Within DFT (r2SCAN), sodalite-type strontium sulfoaluminate (I-43m, No. 217) is found to have a powder d of 0.38 pm/V, a largest d with pump and harmonic polarised alike of 0.52 pm/V, a refractive index of 1.589 and a Miller ratio of 0.108 pm/V.
ScTaO4 (Pnc2) was studied in DFT (r2SCAN), where its powder d equals 2.68 pm/V, its largest d with pump and harmonic polarised alike equals 3.60 pm/V and its Miller ratio equals 0.052 pm/V.
HgZn<sub>2</sub>S<sub>3</sub> (Fdd2, No. 43) was studied in DFT (r2SCAN), where its powder d equals 22.0 pm/V, its largest d with pump and harmonic polarised alike equals 30.3 pm/V and its Miller ratio equals 0.140 pm/V.
Within DFT (r2SCAN), strontium chlorate (Fdd2, No. 43) is found to have a powder d of 0.28 pm/V, a largest d with pump and harmonic polarised alike of 0.55 pm/V and a Miller ratio of 0.074 pm/V.
silver metaborate (I-42d, No. 122) was studied in DFT (r2SCAN), where its powder d equals 0.89 pm/V, its largest d with pump and harmonic polarised alike equals 1.21 pm/V and its Miller ratio equals 0.025 pm/V.
Al<sub>7</sub>Te<sub>10</sub> (R32, No. 155) was studied in DFT (r2SCAN), where its powder d equals 6.51 pm/V, its largest d with pump and harmonic polarised alike equals 9.43 pm/V and its Miller ratio equals 0.030 pm/V.
Within DFT (r2SCAN), BaSrHfZrO<sub>6</sub> (P2<sub>1</sub>, No. 4) is found to have a powder d of 0.15 pm/V, a largest d with pump and harmonic polarised alike of 0.26 pm/V and a Miller ratio of 0.004 pm/V.
ramanite-(Rb) (RbB<sub>5</sub>O<sub>6</sub>(OH)<sub>4</sub>·2H<sub>2</sub>O) was studied in DFT (r2SCAN), where its powder d equals 0.05 pm/V, its largest d with pump and harmonic polarised alike equals 0.12 pm/V and its Miller ratio equals 0.033 pm/V.
Within DFT (r2SCAN), AgCu<sub>2</sub>TaSe<sub>4</sub> (P-42m, No. 111) is found to have a powder d of 5.08 pm/V, a largest d with pump and harmonic polarised alike of 6.94 pm/V and a Miller ratio of 0.036 pm/V.
3C-SiC (F-43m) was studied in DFT (r2SCAN), where its powder d equals 8.00 pm/V, its largest d with pump and harmonic polarised alike equals 10.9 pm/V, its refractive index equals 2.554 and its Miller ratio equals 0.048 pm/V. As measured, SiC (F-43m) has a refractive index of 2.65 (cubic, at 589 nm).
Within DFT (r2SCAN), BaAg<sub>2</sub>SiSe<sub>3</sub>S (P1, No. 1) is found to have a powder d of 7.03 pm/V, a largest d with pump and harmonic polarised alike of 12.1 pm/V and a Miller ratio of 0.045 pm/V.
Mg<sub>2</sub>InVO<sub>6</sub> (R3, No. 146) was studied in DFT (r2SCAN), where its powder d equals 9.29 pm/V, its largest d with pump and harmonic polarised alike equals 11.3 pm/V and its Miller ratio equals 0.140 pm/V.
Within DFT (r2SCAN), Ag<sub>4</sub>HfTe<sub>4</sub> (I-42m, No. 121) is found to have a powder d of 15.9 pm/V, a largest d with pump and harmonic polarised alike of 21.8 pm/V and a Miller ratio of 0.050 pm/V.
Within DFT (r2SCAN), MgAl<sub>2</sub>Te<sub>4</sub> (I-4, No. 82) is found to have a powder d of 23.7 pm/V, a largest d with pump and harmonic polarised alike of 32.4 pm/V and a Miller ratio of 0.155 pm/V.
molybdic oxide (Pc, No. 7) was studied in DFT (r2SCAN), where its powder d equals 33.2 pm/V, its largest d with pump and harmonic polarised alike equals 54.1 pm/V and its Miller ratio equals 0.359 pm/V.
Within DFT (r2SCAN), Zn<sub>2</sub>MoO<sub>4</sub>(SeO<sub>3</sub>) (P2<sub>1</sub>, No. 4) is found to have a powder d of 0.94 pm/V, a largest d with pump and harmonic polarised alike of 1.42 pm/V and a Miller ratio of 0.056 pm/V.
copper thiophosphate (I-42m, No. 121) was studied in DFT (r2SCAN), where its powder d equals 19.2 pm/V, its largest d with pump and harmonic polarised alike equals 26.2 pm/V and its Miller ratio equals 0.036 pm/V.
Within DFT (r2SCAN), BiMgO<sub>3</sub> (R3, No. 146) is found to have a powder d of 9.98 pm/V, a largest d with pump and harmonic polarised alike of 14.5 pm/V and a Miller ratio of 0.147 pm/V.
RbAs (P212121) was studied in DFT (r2SCAN), where its powder d equals 4.09 pm/V, its largest d with pump and harmonic polarised alike equals 5.59 pm/V and its Miller ratio equals 0.026 pm/V.
Cd<sub>3</sub>BeO<sub>4</sub> (Pmn2<sub>1</sub>, No. 31) was studied in DFT (r2SCAN), where its powder d equals 16.4 pm/V, its largest d with pump and harmonic polarised alike equals 24.9 pm/V and its Miller ratio equals 0.268 pm/V.
Tl<sub>4</sub>GeS<sub>4</sub> (Cc, No. 9) was studied in DFT (r2SCAN), where its powder d equals 12.8 pm/V, its largest d with pump and harmonic polarised alike equals 25.0 pm/V and its Miller ratio equals 0.043 pm/V.
Y<sub>2</sub>CuAuO<sub>4</sub> (P-6m2, No. 187) was studied in DFT (r2SCAN), where its powder d equals 0.80 pm/V, its largest d with pump and harmonic polarised alike equals 1.16 pm/V and its Miller ratio equals 0.014 pm/V.
Within DFT (r2SCAN), Zn<sub>3</sub>Ga<sub>2</sub>Se<sub>6</sub> (R3, No. 146) is found to have a powder d of 17.4 pm/V, a largest d with pump and harmonic polarised alike of 39.2 pm/V and a Miller ratio of 0.106 pm/V.
AgZn<sub>3</sub>GaS<sub>5</sub> (P1, No. 1) was studied in DFT (r2SCAN), where its powder d equals 6.89 pm/V, its largest d with pump and harmonic polarised alike equals 14.5 pm/V and its Miller ratio equals 0.067 pm/V.